* cubic double perovskite Ba₂LuBiO₆: DFT (LDA) (remark: doubtful: it includes the strain energy of another functional's geometry) energy relative to the R-3 phase 4.99 meV atom⁻¹
* rhombohedral Sr₃Bi₂ (space group R-3c): hybrid DFT (HSE06) (remark: doubtful: it includes the strain energy of another functional's geometry) energy relative to the R-3 phase 78.99 meV atom⁻¹